Calculated properties

Within ωB97X-D3(BJ), gaseous MgF (name: magnesium monofluoride) is found to have a ZPE correction of 0.043 eV and a vibrational constant ωe of 697 cm^-1. The reaction [C8H17S]* + HfCp(NMe2)3 → NMe2* + [C8H17S]Hf(C5H5)(NMe2)2 (HfCp(NMe2)3 = (cyclopentadienyl)tris(dimethylamido)hafnium) at a full inhibitor layer of 1-octanethiol (bound by OctSH → C8H17S* + ½ H2; 6.1 per nm²) on clean copper (111) surface (1.48 nm² cell, gas at 10 Pa) was studied in transition-state theory on optB88-vdW//r2SCAN+rVV10 (remark: not checked against measurements; a surface atom is drawn up, over an unknown barrier; an inhibitor lifts off the surface, over an unknown barrier; from a constrained structure, not a true saddle; with estimated vibrations), where its Arrhenius parameter Ea for the rate constant from the adsorbed state at 250 °C equals 4.50 eV, its log10 of the rate constant from the adsorbed state in s⁻¹ at 250 °C equals -30.6 and its log10 of the reaction probability at 250 °C equals -43.9. The etch step (*Si)2(*SiH)SnF + HF(g) → (*Si)2SnF2 + *SiH2 (HF breaking the Sn-Si dimer bond; Sn in place of the reacting Si atom) on Si(100)-2×1 with the dangling bond of every dimer atom saturated by one H (1.18 nm² cell) was studied in HSE06-D3(BJ)//r2SCAN+rVV10 with a ωB97M-V cluster correction (remark: not checked against measurements), where its energy of adsorption before reaction (negative = favourable) equals -0.56 eV and its energy of reaction (infinitely separated reactants to product) equals -0.52 eV. Within PBEsol on r2SCAN+rVV10 geometries, rutile TiO2 with 1 Ti replaced by Y and 1 by P in a supercell of 8 formula units (lowest arrangement found, stress-free, space group P1, the ideal rutile cell's axes a ≤ b) (remark: this method missed its lab check) is found to have an aa component of the electronic dielectric tensor of 5.49, a bb component of the electronic dielectric tensor of 5.76 and an optical dielectric constant along the c axis of 6.41. Within PBEsol, the band of the bend of SiH bonded to three N (the lower in wavenumber of 2 such; 15 modes per cell) on β-Si3N4(0001) with 6.0 Si-H and 6.0 NH per nm² (1.5 nm² cell) (remark: such values missed their lab check in r2SCAN+rVV10) is found to have an intensity-weighted mean harmonic frequency of 809 cm^-1. a single Ni adatom on the Ag(111) surface was studied in PBEsol (remark: the same calculation in r2SCAN+rVV10 missed its lab check on barriers), where its surface migration energy by the hopping mechanism, easiest direction equals 0.075 eV. Within ωB97X-D3(BJ), the gas-phase ligand exchange NiCp2 + AlCl3 → NiCpCl + AlCpCl2 is found to have a first reactant's reacting Ni–C bond length of 2.19 Å, a Mayer bond order (MBO) of the reactive Ni–C bond in the first reactant of 1.87, a Hirshfeld charge q_Ni in reactant 1 of 0.23 e, a d(Al–Cl) of the reacting bond in the second reactant of 2.07 Å, a Mayer bond order (MBO) of the reactive Al–Cl bond in the second reactant of 1.27 and an Al Hirshfeld charge (reactant 2) of 0.54 e. Within r2SCAN+rVV10//rev-vdW-DF2, the reaction Mo(PhMe)2(g) + 7 HCHO(g) → Mo(s) + 7 C2H2(g) + 7 CO(g) + 8 H2(g) (remark: this method missed its lab check, putting depositions too far uphill) is found to have a ΔE_rxn (electronic) of 20.51 eV, a reaction free energy at 200 °C with each gas at 1 bar of 8.69 eV, a reaction free energy at 300 °C with each gas at 1 bar of 6.65 eV and a reaction free energy at 400 °C with each gas at 1 bar of 4.59 eV. Within HSE06 on r2SCAN geometries, an O atom (bonded to 1 Ga and 3 Zn; 3.87 Å from the defect) at an O vacancy holding two H (charge 0; as two H on metals; the missing O was bonded to 4 In; nearest metals In at 2.1 Å, In at 2.3 Å, In at 2.3 Å, In at 2.5 Å and Zn at 3.5 Å) in low-density amorphous structure of InGaZnO4 at 5.53 grams per cubic centimetre (remark: such values missed their lab check; a learned potential made the glass; the structure isn't a minimum in HSE06) is found to have a C_Q(¹⁷O) of 4.28 MHz. Within r2SCAN, a Pb atom occupying a Ga lattice site (PbGa) in β-gallium(III) oxide (C2/m) (in its lowest form at each charge) (remark: not checked against measurements) is found to have a relaxation volume for q = -1, EF at the VBM of 20.0 Å^3, a relaxation volume in charge state -1 with the Fermi level at the conduction band minimum of 12.8 Å^3, a slope of defect formation energy vs. (001) biaxial tensile strain, charge state -1, Fermi level at VBM of -352 meV/% and a ∂E_form/∂ε for [100] uniaxial loading with free lateral relaxation, tensile strain positive, charge -1, Fermi energy at the VBM of -71 meV/%. WOF4* + Zn* → WOF3* + ZnF* on W(110) was studied in rev-vdW-DF2 (remark: this method puts whole depositions too far uphill), where its reaction energy at infinite separation of the adsorbed species equals -0.49 eV. The O vacancy (VO) in hafnon (hafnium orthosilicate) (charge +1, spin 1/2, about Cs symmetry, nucleus: Si with 3 O at 1.61 Å, with the most spin) was studied in HSE06 (remark: this charge is never the stable one; the isotropic part lacks core polarization), where its ²⁹Si principal hyperfine coupling constant (smallest in magnitude) equals -475 MHz, its middle principal silicon-29 HFC value by magnitude equals -476 MHz and its ²⁹Si HF tensor principal value Aii (largest in magnitude) equals -601 MHz. A W interstitial (W_i) in C-type yttria was studied in HSE06 (remark: a lower state may be missing; a further charge may be stable; this method missed its lab check), where its highest thermodynamically stable charge state equals 6 e and its lowest charge state that is stable equals 0.00 e. Within optB88-vdW on rev-vdW-DF2 geometries, an ordered monolayer of the alkyne C20H38 (R-C≡CH → RCC* + ½ H2, R = octadecyl) on bare Ru(0001) substrate (4.54 molecules per nm², 2 per cell) (remark: not checked against measurements) is found to have a SAM formation energy per molecule vs the unfunctionalized surface and gas-phase precursor (negative if exothermic) of -4.35 eV. Within r2SCAN+rVV10, a C atom (bonded to H and 2 O, and to O of the surface) of intact adsorbed HCOOH on clean MgO(100) slab (coverage 0.71 per nm²) (remark: at best metastable, as a reacted form is lower) is found to have a bond length d(C-H) of 1.11 Å, a C-O bond length (min) of 1.28 Å, a longest C–O bond length of 1.50 Å, a C–O bond length to the surface of 1.49 Å and a height along the surface normal, measured from the adsorbate-free slab's topmost heavy atom of 1.7 Å. Within PBE0-D3(BJ)/SMD//B3LYP-D4, Si-N bond breaking in silicon nitride (modeled by the cluster SiF3-N(SiH3)2) by H2O with assistance from F⁻ in aqueous solution (3 further explicit waters, etchant at 1 mol/L, associative path) (remark: this method missed its lab check; the change with temperature is unreliable; ωB97M-V's Si-N barriers are far below those from measured etch rates) is found to have a log10(k_Eyring/s⁻¹) per bond at 80 °C with 1 mol/L etchant of 3.2. Within transition-state theory on HSE06-D3(BJ)//r2SCAN+rVV10 with a ωB97M-V cluster correction, the etch step (*Ge)3GeCl + MeOH(g) → (*Ge)3Ge(OCH3) + HCl(g) (MeOH replacing Cl) on Ge(111), with one Cl on each top Ge atom (1.25 nm² cell) (remark: r2SCAN+rVV10 missed its lab check on barriers) is found to have a log base 10 of the number of barrier crossings per second per open site from the gas at 25 °C and 1 Torr of -17.7, a log base 10 of the number of barrier crossings per second per open site from the gas at 250 °C and 1 Torr of -10.0, a log base 10 of the number of barrier crossings per second per open site from the gas at 600 °C and 1 Torr of -5.8, a log10 of the rate constant in s⁻¹ for reaction from the adsorbed state at 25 °C of -10.4 and a log10 of the rate constant in s⁻¹ for reaction from the adsorbed state at 250 °C of -1.8. Within rev-vdW-DF2//PBE0-D3(BJ), the gas-phase reaction Ni(tmeda)Cl2 → NiCl2 + tmeda (tmeda: tetramethylethylenediamine) (remark: not checked against measurements) is found to have a molar reaction enthalpy at 298 K of 178.7 kJ/mol. a free-standing (110)-cut slab of CaF₂-type CeO2 (Fm-3m) containing 7 cation planes (bare) was studied in one-shot HSE06 on r2SCAN+rVV10 orbitals and geometries (remark: not checked against measurements), where its surface energy (mean of both faces) equals 1.17 J/m^2 and its energy relative to the bulk cubic (fluorite, Fm-3m) phase equals 433.6 meV per cation. F⁻ production by DEA to gas-phase IrF2(NH2) with IrF(NH2) as the neutral fragment was studied in B2GP-PLYP-D3(BJ)//ωB97X-D3(BJ) (remark: not checked against measurements; a ground state's spin is unsure; spin-contaminated), where its thermochemical threshold at 0 K equals 0.49 eV. hydrolytic P–O bond scission of PH(O)(OCH2CH3)-OCH2CH3 by H3O⁺ in aqueous acid (3 further explicit waters, etchant at 1 mol/L, associative path) was studied in DLPNO-CCSD(T)/CBS//B3LYP-D4 plus ωB97M-V/SMD solvation (remark: this method missed its lab check; probably too high, as the hydronium must stay beside the bond), where its reactant-complex free energy at 25 °C, referenced to the free reactants equals 21.7 kJ/mol, its ΔG‡(TS1) vs. separated reactants (P–O formation, 25 °C) equals 122.3 kJ/mol, its ΔG(INT1, adduct) at 25 °C relative to separated reactants equals 103.4 kJ/mol, its Gibbs energy ΔG of transition state 2 (transfer of hydrogen) relative to the infinitely separated reactants at 25 °C equals 108.3 kJ/mol and its second-intermediate free energy referenced to the free reactants (adduct, 25 °C) equals 107.0 kJ/mol. Within RPBE//r2SCAN+rVV10, the reaction Hf(OCH3)4* + 4 H* (on O) → Hf vacancy holding 4 H + Hf(OCH3)4(g) at a top Hf atom (originally bonded to 5 O) on bare amorphous HfO2 (1.19 nm² cell) (remark: not checked against measurements; a state may be metastable; one patch of a glass that a learned potential made) is found to have an energy cost of releasing the etch product from the surface into the gas phase of -0.42 eV. the gas-phase protolysis Ni(CH2CHCH2)Cp + N2H4 → Ni(CH2CHCH2)(NH2NH) + CpH was studied in CCSD(T)//ωB97X-D3(BJ) (remark: the same calculation in ωB97M-V missed its lab check on transition metals' reaction enthalpies; a large T1 diagnostic), where its ΔH of reaction at 298 K equals 102.9 kJ/mol. Within rev-vdW-DF2, Pd_Al in RuAl(100) (Al termination, depth 5.8 Å) (remark: this method missed its lab check on pure metals) is found to have an E_sub (Pd replacing Al, solid Pd and Al as references) of 2.25 eV.